Relaxed structures from a DFT study of these cases:
- interstitial F in W2C (P-31m)
- a neutral C vacancy in W2C (P-31m); the lowest of the inequivalent C sites
- F trapped at a vacancy of C in W2C (P-31m); the lowest of the inequivalent C sites
- a neutral W vacancy in W2C (P-31m)
- F trapped at a vacancy of W in W2C (P-31m)
- F migration by the interstitial mechanism in W2C (P-31m)

They can include metastable forms, forms that only their symmetry keeps from distorting, and reference structures, such as a clean host or a free molecule. Many lattices were held, and may come from another functional. Learned potentials proposed many of the starting structures, and made any amorphous part.

A supercell (36 C, 1 F and 72 W atoms), relaxed in r2SCAN:
109
Lattice="-10.4679 0 -4.7484 -5.234 9.0655 4.7484 5.234 9.0655 -4.7484" pbc="T T T"
W -6.208 7.372 -8.555
W -3.279 9.063 -8.555
W -6.215 10.767 -8.557
C -5.234 6.135 -7.121
C -7.774 7.601 -7.128
C -2.694 7.601 -7.121
F -5.267 9.13 -7.125
C -7.775 10.534 -7.122
C -2.694 10.534 -7.128
C -5.234 12.002 -7.121
W -6.965 6.074 -5.941
W -1.777 9.069 -5.942
W -6.963 12.062 -5.941
W -4.258 7.377 -5.692
W -7.195 9.064 -5.691
W -4.251 10.762 -5.69
C -7.852 4.535 -4.752
C -0.001 9.068 -4.752
C -2.617 4.535 -4.729
C -10.469 9.067 -4.729
C -5.234 9.066 -4.723
C -7.852 13.601 -4.746
C -2.617 13.601 -4.729
W -6.095 1.483 -3.554
W -8.741 2.998 -3.557
W -3.518 3.008 -3.601
W -11.371 4.528 -3.555
W -6.106 4.534 -3.579
W -0.845 4.551 -3.6
W -8.724 6.045 -3.578
W -3.479 6.027 -3.56
W 1.765 6.021 -3.553
W -11.339 7.524 -3.599
W -0.872 7.556 -3.579
W -8.749 9.067 -3.555
W 1.775 9.07 -3.558
W -11.341 10.61 -3.599
W -0.872 10.579 -3.578
W -8.726 12.088 -3.579
W -3.476 12.111 -3.556
W 1.766 12.113 -3.555
W -11.371 13.606 -3.553
W -6.103 13.6 -3.579
W -0.845 13.582 -3.599
W -8.739 15.139 -3.556
W -3.518 15.127 -3.599
W -6.097 16.651 -3.554
W -6.105 7.559 -3.512
W -3.493 9.067 -3.513
W -6.103 10.572 -3.513
C -5.238 3.022 -2.377
C -10.469 6.042 -2.375
C -5.238 6.022 -2.352
C 0.004 6.048 -2.377
C -7.87 7.541 -2.351
C -2.595 7.548 -2.352
C -7.87 10.593 -2.352
C -2.595 10.587 -2.351
C -10.469 12.093 -2.375
C -5.238 12.112 -2.353
C 0.004 12.087 -2.375
C -5.237 15.113 -2.375
W -4.362 1.515 -1.173
W -6.999 3.047 -1.196
W -1.759 3.047 -1.196
W -9.564 4.529 -1.197
W -4.389 4.518 -1.152
W 0.871 4.535 -1.173
W -12.213 6.045 -1.172
W -6.983 6.038 -1.166
W -1.716 6.061 -1.153
W -9.597 7.524 -1.15
W -4.367 7.566 -1.18
W 0.863 7.586 -1.196
W -12.19 9.067 -1.192
W -6.968 9.068 -1.18
W -1.736 9.067 -1.166
W 0.861 10.547 -1.196
W -9.596 10.611 -1.151
W -4.368 10.568 -1.181
W -12.211 12.087 -1.171
W -6.984 12.099 -1.168
W -1.716 12.074 -1.151
W -9.565 13.605 -1.198
W -4.389 13.616 -1.151
W 0.873 13.599 -1.173
W -6.998 15.086 -1.198
W -1.756 15.091 -1.193
W -4.361 16.619 -1.171
C -2.618 4.536 -0.022
C -10.469 9.067 -0.022
C -5.234 9.066 -0.002
C -2.617 13.6 -0.022
W -3.485 6.039 1.163
W -6.101 7.566 1.177
W -8.734 9.067 1.165
W -3.501 9.068 1.177
W -6.1 10.568 1.178
W -3.484 12.098 1.165
C -5.231 6.022 2.348
C -7.873 7.548 2.35
C -2.599 7.542 2.349
C -7.873 10.587 2.349
C -5.231 12.112 2.349
C -2.6 10.593 2.35
W -4.363 7.558 3.51
W -6.973 9.067 3.51
W -4.365 10.573 3.511
C -5.234 9.066 4.72

A supercell (35 C, 1 F and 72 W atoms), relaxed in r2SCAN:
108
Lattice="-10.4679 0 -4.7484 -5.234 9.0655 4.7484 5.234 9.0655 -4.7484" pbc="T T T"
W -6.255 7.3 -8.559
W -3.197 9.065 -8.559
W -6.255 10.83 -8.559
F -5.235 9.066 -7.638
C -5.233 6.106 -7.124
C -7.8 7.588 -7.124
C -2.675 7.583 -7.124
C -7.8 10.542 -7.123
C -2.675 10.547 -7.123
C -5.233 12.024 -7.124
W -6.975 6.053 -5.937
W -1.757 9.065 -5.936
W -6.975 12.078 -5.937
W -4.264 7.382 -5.724
W -7.179 9.065 -5.724
W -4.264 10.748 -5.724
C -5.236 9.065 -4.856
C -7.856 4.526 -4.74
C -2.617 4.53 -4.731
C -10.473 9.065 -4.73
C 0.005 9.065 -4.74
C -7.857 13.604 -4.74
C -2.618 13.6 -4.731
W -8.742 2.992 -3.561
W -3.502 2.996 -3.603
W -6.097 4.533 -3.58
W -0.847 4.529 -3.603
W -3.491 6.043 -3.589
W -8.73 6.053 -3.58
W -11.359 7.533 -3.603
W -0.88 7.545 -3.58
W -8.725 9.065 -3.589
W 1.777 9.065 -3.561
W -11.359 10.598 -3.603
W -0.88 10.585 -3.58
W -8.73 12.077 -3.58
W -3.492 12.086 -3.589
W -6.097 13.597 -3.58
W -0.848 13.601 -3.603
W -8.742 15.139 -3.561
W -3.502 15.133 -3.603
W -6.07 1.474 -3.54
W -11.392 4.547 -3.54
W 1.755 5.992 -3.54
W -6.084 7.595 -3.526
W -3.539 9.065 -3.526
W -6.084 10.535 -3.526
W 1.755 12.138 -3.54
W -11.392 13.583 -3.54
W -6.07 16.656 -3.54
C -2.613 1.508 -2.364
C -5.218 3.031 -2.37
C -0.002 3.015 -2.364
C -5.237 6.033 -2.369
C -0.019 6.033 -2.37
C -10.47 6.063 -2.37
C -7.861 7.548 -2.369
C -2.61 7.55 -2.369
C -13.092 7.558 -2.364
C -13.092 10.573 -2.364
C -7.861 10.582 -2.369
C -2.61 10.581 -2.369
C -10.47 12.067 -2.37
C -5.237 12.097 -2.369
C -0.019 12.097 -2.37
C -5.218 15.099 -2.37
C -0.002 15.115 -2.364
C -2.613 16.622 -2.364
W -4.357 1.509 -1.169
W -1.759 3.043 -1.175
W -6.992 3.055 -1.203
W -9.563 4.539 -1.203
W 0.869 4.526 -1.169
W -12.219 6.048 -1.169
W -6.989 6.028 -1.191
W -4.369 7.563 -1.182
W 0.847 7.581 -1.203
W -12.19 9.065 -1.175
W -6.97 9.065 -1.183
W -1.729 9.065 -1.191
W 0.847 10.549 -1.203
W -4.369 10.567 -1.183
W -12.219 12.082 -1.169
W -6.989 12.102 -1.191
W -9.562 13.591 -1.203
W 0.869 13.604 -1.169
W -6.992 15.075 -1.203
W -1.759 15.087 -1.175
W -4.357 16.621 -1.169
W -4.402 4.535 -1.141
W -1.729 6.078 -1.141
W -9.576 7.522 -1.141
W -9.576 10.608 -1.141
W -1.73 12.052 -1.141
W -4.402 13.595 -1.141
C -2.634 4.559 -0.02
C -10.439 9.065 -0.02
C -5.236 9.065 0.001
C -2.634 13.571 -0.02
W -3.496 6.051 1.205
W -6.103 7.563 1.183
W -8.716 9.065 1.205
W -3.502 9.065 1.183
W -6.103 10.567 1.183
W -3.496 12.079 1.205
W -4.409 7.632 3.57
W -6.891 9.065 3.57
W -4.409 10.498 3.57

A supercell (36 C, 1 F and 71 W atoms), relaxed in r2SCAN:
108
Lattice="-10.4679 0 -4.7484 -5.234 9.0655 4.7484 5.234 9.0655 -4.7484" pbc="T T T"
C -5.225 9.068 -9.474
W -6.082 7.552 -8.316
W -3.483 9.052 -8.319
W -6.14 10.586 -8.341
C -5.238 6.027 -7.109
C -2.606 10.555 -7.113
W -7.002 6.062 -5.934
W -4.354 7.546 -5.91
W -1.784 9.03 -5.902
W -6.966 9.087 -5.932
W -4.374 10.562 -5.928
W -6.965 12.088 -5.912
C -7.848 4.538 -4.75
C -0.062 8.956 -4.772
C -7.851 13.598 -4.753
C -2.636 4.498 -4.705
C -5.239 9.059 -4.741
F 1.107 10.979 -4.677
C -2.618 13.607 -4.725
W -6.108 1.599 -3.588
W -8.71 3.033 -3.556
W -6.114 4.537 -3.575
W -0.876 4.515 -3.579
W -11.336 4.555 -3.598
W -8.719 6.049 -3.57
W -3.502 6.031 -3.579
W 1.728 6.058 -3.597
W -0.924 7.464 -3.575
W -11.34 7.553 -3.589
W -6.115 7.558 -3.569
W 1.667 9.01 -3.633
W -8.729 9.079 -3.585
W -3.467 9.058 -3.598
W -0.88 10.481 -3.633
W -11.325 10.578 -3.585
W -6.115 10.562 -3.562
W -8.722 12.088 -3.568
W -3.503 12.107 -3.567
W -11.347 13.583 -3.562
W -6.103 13.578 -3.581
W -0.845 13.574 -3.593
W -8.742 15.101 -3.582
W -3.503 15.107 -3.571
W -6.09 16.647 -3.559
W -3.513 2.979 -3.481
W 1.91 12.373 -3.361
C -10.471 3.019 -2.387
C -5.249 6.049 -2.371
C 0.009 6.025 -2.361
C -10.471 6.058 -2.365
C -13.07 7.558 -2.365
C -7.867 7.567 -2.376
C -2.636 7.553 -2.361
C 2.61 7.568 -2.411
C -13.065 10.569 -2.376
C -7.853 10.575 -2.365
C -2.6 10.577 -2.411
C 2.596 10.56 -2.427
C -10.467 12.084 -2.365
C -5.245 12.075 -2.361
C -0.002 12.06 -2.427
C -5.25 15.088 -2.392
C -7.86 16.595 -2.392
C -2.64 16.618 -2.364
C -2.644 1.486 -2.3
C -5.241 2.986 -2.3
W -7.004 3.036 -1.196
W -1.69 2.963 -1.19
W -9.569 4.529 -1.193
W 0.896 4.529 -1.175
W -4.439 4.55 -1.19
W -12.2 6.064 -1.152
W -7.006 6.054 -1.17
W -1.728 6.072 -1.17
W -9.605 7.573 -1.167
W -4.376 7.573 -1.175
W 0.892 7.557 -1.18
W -12.191 9.065 -1.167
W -6.986 9.059 -1.156
W -1.751 9.083 -1.18
W -9.601 10.565 -1.171
W -4.333 10.565 -1.185
W 0.859 10.552 -1.24
W -12.214 12.078 -1.156
W -6.988 12.095 -1.167
W -1.731 12.109 -1.183
W -9.584 13.593 -1.166
W -4.371 13.6 -1.162
W 0.866 13.61 -1.164
W -7.003 15.066 -1.185
W -1.75 15.091 -1.179
W -4.372 16.568 -1.153
C -2.62 4.526 -0.132
C -5.23 9.07 -0.002
C 0 9.065 -0.011
C -2.619 13.59 0.007
C -10.448 9.099 0.051
W -3.471 6.058 1.151
W -6.102 7.571 1.193
W -8.645 9.107 1.161
W -3.486 9.071 1.178
W -6.097 10.571 1.174
W -3.481 12.081 1.179
C -5.234 6.039 2.361
C -5.221 12.076 2.378
W -4.377 7.575 3.555
W -6.952 9.05 3.553
W -4.338 10.557 3.578
